Computed values

Fe2RuPdP4 in Pm by r2SCAN+rVV10 => net magnetic moment μ 0.00 μB/atom
dolomite-type MgSn(BO3)2 by DFT (r2SCAN) => net magnetic moment μ 0.00 μB/atom